Calculated properties

Formula & System & Method & Remark & Result \\
\hline
gas-phase reaction V(CF3)Cl3 → VCl3 + CF3 & - & r2SCAN-D4//PBE0-D3(BJ) & - & BDE_298 173.3 kJ mol⁻¹ \\
pristine Cu(111) & C atom (bonded to 2 O and C) of intact adsorbed tBuCOOH, areal coverage of 1.14 per square nanometer & RPBE ΔSCF on r2SCAN+rVV10 geometries & its lab check passed, but had no case like this & E$_B$(C 1s) (E$_F$ = 0, calibrated to one experimental line) 287.35 eV \\
the gas-phase reaction HfF4(PMe3) → HfF4 + PMe3 & - & a collision-limit estimate on ωB97M-V//PBE0-D3(BJ) & not checked against measurements & log₁₀ of the upper-bound high-pressure-limit rate coefficient in s⁻¹ at 200 °C 8.1; log₁₀ of the upper-bound high-pressure-limit rate coefficient in s⁻¹ at 300 °C 9.8; log₁₀ of the upper-bound high-pressure-limit rate coefficient in s⁻¹ at 400 °C 11.0 \\
appearance of F⁺ from gaseous NbOF under electron impact (co-products: NbO + 2 e⁻) & - & ωB97M-V//ωB97X-D3(BJ) & not checked against measurements & 0 K thermochemical limit for the reaction 23.29 eV \\